DFT results

| Crystal | System | Theory | Remark | Barrier to migrate 10 Å from its lowest site [eV] |
|---|---|---|---|---|
| interstitial Sr in 42% H a-SiC:H | charge 0, mean over cells | r2SCAN+rVV10 on r2SCAN geometries | not checked against measurements; the glass is a bond-switching model; a lower path may be missing; charge or spin leaves the guest in some cells | 2.76 |
| an extra Rh atom in amorphous Nb2O5 | charge 0, mean over cells | r2SCAN | not checked against measurements; a learned potential made the glass | 1.31 |